First-principles data

crystal; symmetry; system; functional; result
monoclinic Rh2RuIrSe8; P2/m; 193Ir Mössbauer parameters; r2SCAN; isomer shift (IS) at the Ir site relative to Ir metal -0.71 mm/s
Ir2PdZn6; P-31m; 193Ir Mössbauer spectrum; r2SCAN; isomer shift (IS) at the Ir site relative to Ir metal -0.87 mm/s
YbIrSb; Pnma; 193Ir Mössbauer spectrum; r2SCAN; isomer shift (IS) at the Ir site relative to Ir metal 0.02 mm/s
cubic Ba2NdIrO6; Fm-3m; 193Ir Mössbauer parameters; r2SCAN; "isomer shift (IS) at the Ir site relative to Ir metal 0.07 mm/s; quadrupole splitting (QS) at the Ir site 0.00 mm/s"
cubic Sr2Ca6Ir; Fm-3m; 193Ir Mössbauer parameters; r2SCAN; "isomer shift (IS) at the Ir site relative to Ir metal 2.90 mm/s; quadrupole splitting (QS) at the Ir site 0.00 mm/s"
tetragonal NiIrSn4; P4/mmm; 193Ir Mössbauer parameters; r2SCAN; isomer shift (IS) at the Ir site relative to Ir metal -0.27 mm/s
monoclinic Ba2Ir2Sn2B; C2/m; 193Ir Mössbauer parameters; r2SCAN; isomer shift (IS) at the Ir site relative to Ir metal 0.81 mm/s
In8IrO8; Fm-3m; 193Ir Mössbauer spectrum; r2SCAN; "isomer shift (IS) at the Ir site relative to Ir metal -0.58 mm/s; quadrupole splitting (QS) at the Ir site 0.00 mm/s"
cubic RbEuIrH6; F-43m; 193Ir Mössbauer parameters; r2SCAN; "isomer shift (IS) at the Ir site relative to Ir metal 0.36 mm/s; quadrupole splitting (QS) at the Ir site 0.00 mm/s"
tetragonal Ca2Ni3IrP4; P-4m2; 193Ir Mössbauer parameters; r2SCAN; isomer shift (IS) at the Ir site relative to Ir metal -0.27 mm/s
monoclinic Rb4IrO4; C2/m; 193Ir Mössbauer parameters; r2SCAN; isomer shift (IS) at the Ir site relative to Ir metal 1.82 mm/s
SrCaLa2Ir; P4/mmm; 193Ir Mössbauer spectrum; r2SCAN; isomer shift (IS) at the Ir site relative to Ir metal 3.55 mm/s
monoclinic SrIrAl11; C2/m; 193Ir Mössbauer parameters; r2SCAN; isomer shift (IS) at the Ir site relative to Ir metal 0.25 mm/s
monoclinic Rb2IrCl4F2; C2/m; 193Ir Mössbauer parameters; r²SCAN+rVV10; isomer shift (IS) at the Ir site relative to Ir metal -1.08 mm/s
tetragonal LaTi2Ir2; I4/mmm; 193Ir Mössbauer parameters; r2SCAN; isomer shift (IS) at the Ir site relative to Ir metal 2.83 mm/s
cubic Ti6IrZn; Pm-3; 193Ir Mössbauer parameters; r2SCAN; "isomer shift (IS) at the Ir site relative to Ir metal 1.87 mm/s; quadrupole splitting (QS) at the Ir site 0.00 mm/s"
monoclinic La6Ir2Te3Se; C2/m; 193Ir Mössbauer parameters; r²SCAN+rVV10; isomer shift (IS) at the Ir site relative to Ir metal 3.70 mm/s
Ba2CdIrO6; Fm-3m; 193Ir Mössbauer spectrum; r2SCAN; isomer shift (IS) at the Ir site relative to Ir metal 0.87 mm/s
tetragonal Hf2Ir2Sn; P4/mbm; 193Ir Mössbauer parameters; r2SCAN; isomer shift (IS) at the Ir site relative to Ir metal 1.25 mm/s
orthorhombic BaIrGe2; Cmcm; 193Ir Mössbauer parameters; r2SCAN; isomer shift (IS) at the Ir site relative to Ir metal 0.50 mm/s
IrCu4Zn5; P4/mmm; 193Ir Mössbauer spectrum; r2SCAN; isomer shift (IS) at the Ir site relative to Ir metal -1.01 mm/s
tetragonal Nb2IrPd; P4/mmm; 193Ir Mössbauer parameters; r2SCAN; isomer shift (IS) at the Ir site relative to Ir metal 1.21 mm/s
Y4IrSe2S; Imma; 193Ir Mössbauer spectrum; r2SCAN; isomer shift (IS) at the Ir site relative to Ir metal 3.37 mm/s
cubic YMgIr4; F-43m; 193Ir Mössbauer parameters; r2SCAN; isomer shift (IS) at the Ir site relative to Ir metal 1.03 mm/s
Ti4IrZn; P4/mmm; 193Ir Mössbauer spectrum; r2SCAN; isomer shift (IS) at the Ir site relative to Ir metal 1.40 mm/s
orthorhombic TaNiRhIr; Pmmm; 193Ir Mössbauer parameters; r2SCAN; isomer shift (IS) at the Ir site relative to Ir metal 0.92 mm/s
orthorhombic Y3IrB7; Cmcm; 193Ir Mössbauer parameters; r2SCAN; isomer shift (IS) at the Ir site relative to Ir metal 0.10 mm/s
tetragonal NbIr2Cu; I4/mmm; 193Ir Mössbauer parameters; r2SCAN; isomer shift (IS) at the Ir site relative to Ir metal 0.73 mm/s
orthorhombic NiRh2Ir; Pmmm; 193Ir Mössbauer parameters; r2SCAN; isomer shift (IS) at the Ir site relative to Ir metal 0.72 mm/s
orthorhombic YRhIr2B2; Cmmm; 193Ir Mössbauer parameters; r2SCAN; isomer shift (IS) at the Ir site relative to Ir metal 0.17 mm/s
YScIr4; F-43m; 193Ir Mössbauer spectrum; r2SCAN; isomer shift (IS) at the Ir site relative to Ir metal 1.08 mm/s
Mn2IrPt9; P4/mmm; 193Ir Mössbauer spectrum; r2SCAN; isomer shift (IS) at the Ir site relative to Ir metal -0.75 mm/s